DFT results

Task: estimate the DFT (r2SCAN) result for a dilute Si solute in FeNi8 (space group I4/mmm) (remark: it replaces Fe).
Answer: solution enthalpy at the solid solubility limit 0.29 eV and solute misfit volume -1.4 Å³ per solute atom

Task: estimate the DFT (r2SCAN) result for Mn in dilute solid solution in Al2Pd5Y (space group I4/mmm) (remark: it replaces Al).
Answer: solution enthalpy at the solid solubility limit 0.26 eV, solute misfit volume 1.8 Å³ per solute atom and magnetic moment of the solute atom 4.1 Bohr magnetons